First-principles data

At the PBEsol+DMFT level, MnFe2PtPd2 [#99] (lattice parameters set to MnFe2PtNi2 values) shows a largest lasting moment of a d shell in the paramagnet of 3.333 μB and a largest instantaneous moment of a d shell of 3.545 μB.
According to LDA, In5GaNAs5 [#8] has a volume of 24 Å³/atom.
At the r2SCAN+D3(BJ) level, NbSe2 [#194] shows a density of states within about 0.4 eV of the Fermi level of 0.599 states/eV per atom.
According to LDA, CdBAsO5 [#152] has a calculated smallest direct gap of 1.640 eV.